Calculated properties

Formula & Space group & Method & net magnetization [μ_B/atom] \\
\hline
Ca2ScZrO6 & P21/c & DFT-r2SCAN & 0.10 \\
Cl6 In2 Np1 & P4$_2$/mnm & r2SCAN+rVV10 & 0.00 \\
Hf1 Ir2 Mn1 & Fm$\bar{3}$m & DFT-r2SCAN & 1.25 \\
TiMnIr2 & P4/mmm & DFT-r2SCAN & 0.00 \\
Ba1 Mo2 O14 P3 & Cc & r2SCAN+U & 0.05 \\
Mo2Pd9Zn & P4/mmm & DFT-r2SCAN & 0.00 \\
Al1 Sb2 Y6 & P$\bar{6}$2m & r2SCAN+rVV10 & 0.66 \\
Co1 Ga2 Ir1 & P4/mmm & DFT-r2SCAN & 0.16 \\
Hf3 Sc13 & Amm2 & DFT-r2SCAN & 0.41 \\
NiMn3(PO4)4 & Pm & r2SCAN+U & 0.54 \\
Fe2 Sc1 Zr1 & Fm$\bar{3}$m & DFT-r2SCAN & 0.00 \\
NaV6O11 & Cmc21 & r2SCAN+U & 0.50 \\